DFT results

- GdAuAs₂ (space group Pnma): r²SCAN Vzz(Gd) 6.13 ×10²¹ V/m², Gd-site field-gradient asymmetry parameter 0.14, modulus of the gadolinium nuclear quadrupole coupling e²Qq/h 188 MHz, highest NQR transition frequency for Gd 94.4 MHz